Computed values

aqueous cleavage of the Si-O bond of SiF3-OSO2OH (a cluster model of SiO2 in sulfuric acid) by HF2⁻, microsolvated by 3 extra waters, 1 mol/L etchant, associative route; LC-ωPBE-D3(BJ)/SMD//B3LYP-D4 (remark: this method missed its lab check); activation free energy at 25 °C (largest rise from the reactants or any earlier minimum) 21.2 kJ/mol; per-bond log10 TST rate (rate in s⁻¹) for 1 M etchant at T = 25 °C 9.1
the aqueous cleavage of the Si-Si bond of SiH(SiH3)2-SiH3 (a cluster model of silicon) by HF2⁻, 3 further explicit waters, etchant at 1 mol/L, associative path; LC-ωPBE-D3(BJ)/SMD//B3LYP-D4 (remark: this method missed its lab check); activation free energy at 25 °C (largest rise from the reactants or any earlier minimum) 127.4 kJ/mol; per-bond log10 TST rate (rate in s⁻¹) for 1 M etchant at T = 25 °C -9.5
reaction of liquid water with Si(SiH3)(SnH3)(OH)-H (a cluster model of SiGeSn) that breaks the Si-H bond, pure water, 3 explicit water molecules added, direct reaction, no adduct formed; ωB97M-V/C-PCM//B3LYP-D4 (remark: this method missed its lab check); activation free energy at 25 °C (largest rise from the reactants or any earlier minimum) 117.7 kJ/mol; log10 of the Eyring rate constant per bond (s⁻¹) in pure water at 25 °C -7.8
wet-etch step in which aqueous H2O2 breaks the Y-O bond of the Y2O3 cluster model Y(OH)2(H2O)-OY(OH)2(H2O) while keeping its own O-O bond, 1 M etchant, 3 extra explicit solvent waters, competing path to the lowest found, bond from metal to incoming group forms first; LC-ωPBE-D3(BJ)/SMD//B3LYP-D4 (remark: this method missed its lab check; the metal has fewer neighbors than in many solids, so may react far more easily than its film; the metal may hold too few waters; ωB97M-V's barriers on metals are below measured ones; forms with a further bridge, which can be much lower, were left out); activation free energy at 25 °C (largest rise from the reactants or any earlier minimum) 52.8 kJ/mol
the aqueous cleavage of the Ti-N bond of Ti(OH)3-NH2 (a cluster model of the oxidised surface of a nitride of Ti) by HF with H3O⁺, 3 further explicit waters, etchant at 1 mol/L, its parts already together, a path on which the metal first binds the new group; PBE0-D3(BJ)/SMD//B3LYP-D4 (remark: this method missed its lab check; the metal has fewer neighbors than in many solids, so may react far more easily than its film; the metal may hold too few waters; ωB97M-V's barriers on metals are below measured ones); activation free energy at 25 °C (largest rise from the reactants or any earlier minimum) 39.9 kJ/mol; log10 of the reaction rate per bond in 1/s from the Eyring equation at 25 °C with the preassociated etchant complex at 1 M 5.8
the aqueous cleavage of the Si-N bond of Si(NH2)2(OH)-NHSiH3 (a cluster model of silicon nitride) by acetic acid, 3 further explicit waters, etchant at 1 mol/L, associative path; PBE0-D3(BJ)/SMD//B3LYP-D4 (remark: this method missed its lab check; probably overstates the barrier, as another protonated group would leave first; ωB97M-V's Si-N barriers are far below those from measured etch rates); activation free energy at 25 °C (largest rise from the reactants or any earlier minimum) 62.2 kJ/mol; per-bond log10 TST rate (rate in s⁻¹) for 1 M etchant at T = 25 °C 1.9
aqueous reaction of HF with Si(OH)3–NHSiF3 (a molecular model of silicon nitride) to cleave the Si–N linkage, microsolvated by 3 extra waters, 1 mol/L etchant, associative route; LC-ωPBE-D3(BJ)/SMD//B3LYP-D4 (remark: this method missed its lab check; ωB97M-V's Si-N barriers are far below those from measured etch rates); activation free energy at 25 °C (largest rise from the reactants or any earlier minimum) 59.4 kJ/mol; per-bond log10 TST rate (rate in s⁻¹) for 1 M etchant at T = 25 °C 2.4
aqueous reaction of HCl with Si(OH)3–NHSiH3 (a molecular model of silicon nitride) to cleave the Si–N linkage, 1 M pre-complexed etchant, +3 explicit H2O, associative route; LC-ωPBE-D3(BJ)/SMD//B3LYP-D4 (remark: this method missed its lab check; ωB97M-V's Si-N barriers are far below those from measured etch rates); activation free energy at 25 °C (largest rise from the reactants or any earlier minimum) 49.9 kJ/mol; log10 of the reaction rate per bond in 1/s from the Eyring equation at 25 °C with the preassociated etchant complex at 1 M 4.1
aqueous wet-etch step in which water, with help from HF, breaks the Si-F bond of the fluorinated SiO2 model cluster Si(OSiH3)(OH)2-F, microsolvated by 3 extra waters, 1 mol/L etchant, associative route; PBE0-D3(BJ)/SMD//B3LYP-D4 (remark: this method missed its lab check); activation free energy at 25 °C (largest rise from the reactants or any earlier minimum) 75.8 kJ/mol; per-bond log10 TST rate (rate in s⁻¹) for 1 M etchant at T = 25 °C -0.5
oxidation in water of the germanium–hydrogen bond of GeH(GeH3)2-H, a cluster representing germanium, by HOCl, extra explicit H2O: 3, etchant: 1 mol/L, mechanism: one-step oxidation; ωB97M-V/SMD//B3LYP-D4 (remark: this method missed its lab check; B3LYP-D4 and ωB97M-V disagree, so the saddle may be misplaced; ωB97M-V's barriers for Ge and SiGe are far above those from measured etch rates); activation free energy at 25 °C (largest rise from the reactants or any earlier minimum) 125.8 kJ/mol; per-bond log10 TST rate (rate in s⁻¹) for 1 M etchant at T = 25 °C -9.2; decimal logarithm of the second-order Eyring rate coefficient per bond in dm³ mol⁻¹ s⁻¹ at 25 °C and infinite dilution -9.2
the aqueous cleavage of the Si-Cl bond of SiCl2(OH)-Cl by water (helped by HF), 3 further explicit waters, etchant at 1 mol/L, an alternative to the lowest path found, associative path; ωB97M-V/C-PCM//B3LYP-D4 (remark: this method missed its lab check); activation free energy at 25 °C (largest rise from the reactants or any earlier minimum) 54.8 kJ/mol
Si–N bond cleavage by HF together with H3O⁺ in the silicon nitride cluster model Si(NH2)F2-NH2 in aqueous solution, 3 more waters included explicitly, 1 mol dm⁻³ etchant with its components already associated, proceeds associatively, not by the lowest path found; ωB97M-V/SMD//B3LYP-D4 (remark: this method missed its lab check; rough, as a constrained structure stands in for a saddle; ωB97M-V's Si-N barriers are far below those from measured etch rates); activation free energy at 25 °C (largest rise from the reactants or any earlier minimum) 76.2 kJ/mol
aqueous cleavage of the Ge-O bond of Ge(OH)3-OSiH3 (a cluster model of SiGe's oxide) by H2O2 (keeping its O-O bond), microsolvated by 3 extra waters, 1 mol/L etchant, associative route; ωB97M-V/C-PCM//B3LYP-D4 (remark: this method missed its lab check); activation free energy at 25 °C (largest rise from the reactants or any earlier minimum) 74.4 kJ/mol; per-bond log10 TST rate (rate in s⁻¹) for 1 M etchant at T = 25 °C -0.2
aqueous-phase HF2⁻-induced Zn–O cleavage of Zn(OH)(H2O)2–OSn(OH)3 (a cluster representing an oxide of In, Ga, Zn or Sn, such as IGZO or ITO), plus 3 explicit H2O, etchant conc. 1 M, route beginning with attachment of the incoming group to the metal; ωB97M-V/SMD//B3LYP-D4 (remark: this method missed its lab check; the metal has fewer neighbors than in many solids, so may react far more easily than its film; the metal may hold too few waters; ωB97M-V's barriers on metals are below measured ones; forms with a further bridge, which can be much lower, were left out); activation free energy at 25 °C (largest rise from the reactants or any earlier minimum) 33.8 kJ/mol; per-bond log10 TST rate (rate in s⁻¹) for 1 M etchant at T = 25 °C 6.9
splitting of the Si–Cl bond in SiH(SiH3)2–Cl (a cluster mimicking Si after halogen-based etching) by molecular water under aqueous conditions, +3 explicit H2O, pure H2O, associative; PBE0-D3(BJ)/SMD//B3LYP-D4 (remark: this method missed its lab check; rough, as its top isn't a saddle); activation free energy at 25 °C (largest rise from the reactants or any earlier minimum) 30.2 kJ/mol; log10 of the Eyring rate constant per bond (s⁻¹) in pure water at 25 °C 7.5
aqueous-phase scission of the silicon–germanium bond in Si(GeH3)3-GeH3 (a molecular model for SiGe) by the OH⁻ ion, with 3 extra explicit water molecules and 1 M etchant, via a direct route with no adduct, other than the lowest route identified; LC-ωPBE-D3(BJ)/SMD//B3LYP-D4 (remark: this method missed its lab check; ωB97M-V's barriers for Ge and SiGe are far above those from measured etch rates); activation free energy at 25 °C (largest rise from the reactants or any earlier minimum) 76.6 kJ/mol